Calculated properties

Task: estimate the DFT (LDA) result for wz-AlN with a cation-site Dy concentration of 4.17% (no applied stress, one SQS realization with cell contents Al46Dy2N48) (remark: not checked against measurements).
Answer: a lattice parameter 3.117 Å and c lattice parameter 4.973 Å

Task: estimate the harmonic transition-state theory on RPBE//rev-vdW-DF2 result for the elementary step Co(CH2CHCH2)(CO)2* + * → Co(CO)2* + CH2CHCH2* on Co(0001).
Answer: decadic logarithm of the forward rate coefficient in s⁻¹ at 200 °C 5.9, decadic logarithm of the forward rate coefficient in s⁻¹ at 300 °C 7.1, decadic logarithm of the forward rate coefficient in s⁻¹ at 400 °C 7.9 and log10 of the reverse rate coefficient in s⁻¹ per surface site at 300 °C, for unit coverages of the reacting species 6.4

Task: estimate the B2GP-PLYP-D3(BJ)//ωB97X-D3(BJ) result for gaseous BMe2(AsH3) (name: (arsine)dimethylboron) (remark: not checked against measurements).
Answer: vertical electron detachment energy of the rearranged anion 3.12 eV

Task: estimate the rev-vdW-DF2 result for CH2CHCH adsorbed on the Al/Co termination of CoAl(110).
Answer: adsorbate net charge from Bader charge analysis -0.87 e, ΔΦ upon adsorption (1 adsorbate per 0.91 nm²) -0.48 eV and highest harmonic wavenumber of the adsorbate 3070 1/cm